Computed values

compound & symmetry & functional & result \\
\hline
CsKCuCl4 & P21/m & r2SCAN+rVV10 shifted to the HSE06 gap & refractive index n (λ → ∞) 1.70; high-frequency dielectric constant 2.89; index of refraction at 589 nm 1.78; birefringence in the long-wavelength limit 0.090; Δn(589 nm) 0.180; optical absorption edge at 1 μm⁻¹ (direct transitions only) 2.47 eV \\
Rb3TmNb2O8 & P-3m1 & r2SCAN shifted to the HSE06 gap & refractive index n (λ → ∞) 1.78; high-frequency dielectric constant 3.17; index of refraction at 589 nm 1.81; birefringence in the long-wavelength limit 0.057; Δn(589 nm) 0.061; V$_{d}$ 41 \\
Eu1 K1 O8 S2 & P$\bar{3}$m1, #164 & r2SCAN shifted to the HSE06 gap & refractive index n (λ → ∞) 1.62; high-frequency dielectric constant 2.61; index of refraction at 589 nm 1.69; birefringence in the long-wavelength limit 0.038; Δn(589 nm) 0.029; V$_{d}$ 5.9 \\
Ca1 F8 Pd2 & C2/m, #12 & r2SCAN shifted to the HSE06 gap & refractive index n (λ → ∞) 1.87; high-frequency dielectric constant 3.51; index of refraction at 589 nm 2.03; birefringence in the long-wavelength limit 0.436; Δn(589 nm) 0.727; optical absorption edge at 1 μm⁻¹ (direct transitions only) 3.26 eV \\
Be1 Cd3 Te4 & I$\bar{4}$2m, #121 & r2SCAN+rVV10 shifted to the HSE06 gap & refractive index n (λ → ∞) 2.68; high-frequency dielectric constant 7.21; index of refraction at 589 nm 3.05; birefringence in the long-wavelength limit 0.024; Δn(589 nm) 0.070; optical absorption edge at 1 μm⁻¹ (direct transitions only) 2.12 eV \\
Fe1 In1 Ir1 O6 & P$\bar{3}$1c, #163 & r2SCAN+U shifted to the HSE06 gap & refractive index n (λ → ∞) 3.29; high-frequency dielectric constant 10.8; index of refraction at 589 nm 3.07; birefringence in the long-wavelength limit 0.268; Δn(589 nm) 0.625; optical absorption edge at 1 μm⁻¹ (direct transitions only) 1.23 eV \\
Be1 Rb1 S3 Sc1 & Cmcm, #63 & r2SCAN shifted to the HSE06 gap & refractive index n (λ → ∞) 2.18; high-frequency dielectric constant 4.75; index of refraction at 589 nm 2.29; birefringence in the long-wavelength limit 0.142; Δn(589 nm) 0.192; V$_{d}$ 14 \\
CsTl2SeF & P21/m & r2SCAN+rVV10 shifted to the HSE06 gap & refractive index n (λ → ∞) 2.67; high-frequency dielectric constant 7.14; index of refraction at 589 nm 3.17; birefringence in the long-wavelength limit 0.522; Δn(589 nm) 1.141; optical absorption edge at 1 μm⁻¹ (direct transitions only) 1.50 eV \\
C$_{28}$H$_{36}$O$_{2}$S$_{4}$Si$_{2}$ & P$\bar{1}$, #2 & r2SCAN+rVV10 shifted to the HSE06 gap & refractive index n (λ → ∞) 2.71; high-frequency dielectric constant 7.33; index of refraction at 589 nm 1.68; birefringence in the long-wavelength limit 2.016; Δn(589 nm) 0.844; optical absorption edge at 1 μm⁻¹ (direct transitions only) 0.67 eV \\
C$_{20}$H$_{20}$S$_{2}$ & P$\bar{1}$, #2 & r2SCAN+rVV10 shifted to the HSE06 gap & refractive index n (λ → ∞) 1.91; high-frequency dielectric constant 3.64; index of refraction at 589 nm 2.01; birefringence in the long-wavelength limit 0.572; Δn(589 nm) 0.729; V$_{d}$ 10 \\
Al1 Mo1 O3 & P2$_{1}$/m, #11 & r2SCAN+U shifted to the HSE06 gap & refractive index n (λ → ∞) 2.02; high-frequency dielectric constant 4.08; index of refraction at 589 nm 2.08; birefringence in the long-wavelength limit 0.120; Δn(589 nm) 0.142; V$_{d}$ 21 \\
C$_{6}$H$_{5}$O$_{2}$N & P$\bar{1}$, #2 & r2SCAN+rVV10 shifted to the HSE06 gap & refractive index n (λ → ∞) 1.78; high-frequency dielectric constant 3.18; index of refraction at 589 nm 1.83; birefringence in the long-wavelength limit 0.445; Δn(589 nm) 0.490; V$_{d}$ 23 \\
Cd2CoF6 & P42/mnm & r2SCAN+U shifted to the HSE06 gap & refractive index n (λ → ∞) 1.55; high-frequency dielectric constant 2.39; index of refraction at 589 nm 1.56; birefringence in the long-wavelength limit 0.028; Δn(589 nm) 0.029; V$_{d}$ 55 \\
Bi1 Br1 Cd1 Se2 & C2/m, #12 & r2SCAN shifted to the HSE06 gap + SOC & refractive index n (λ → ∞) 3.10; high-frequency dielectric constant 9.64; index of refraction at 589 nm 4.13; birefringence in the long-wavelength limit 0.460; Δn(589 nm) 1.324; optical absorption edge at 1 μm⁻¹ (direct transitions only) 1.96 eV \\
Ba2CuBr6 & P21/c & r2SCAN+rVV10 shifted to the HSE06 gap & refractive index n (λ → ∞) 1.95; high-frequency dielectric constant 3.81; index of refraction at 589 nm 2.13; birefringence in the long-wavelength limit 0.120; Δn(589 nm) 0.276; optical absorption edge at 1 μm⁻¹ (direct transitions only) 2.27 eV \\
As1 I1 Sr1 Zn1 & R$\bar{3}$m, #166 & r2SCAN+rVV10 shifted to the HSE06 gap & refractive index n (λ → ∞) 2.60; high-frequency dielectric constant 6.78; index of refraction at 589 nm 2.97; birefringence in the long-wavelength limit 0.162; Δn(589 nm) 0.407; optical absorption edge at 1 μm⁻¹ (direct transitions only) 1.97 eV \\